{"formula": "tetragonal TaMoN", "sg": "#129", "case": "carbon substitutional on nitrogen, substituted fraction x = 1/8", "xc": "DFT-r2SCAN", "mean density of states in a window of roughly ±0.4 eV centred on E_F [states/eV per atom]": 0.256}
{"formula": "trigonal W3TaS7Se", "sg": "#156", "xc": "DFT-r2SCAN", "mean density of states in a window of roughly ±0.4 eV centred on E_F [states/eV per atom]": 0.173}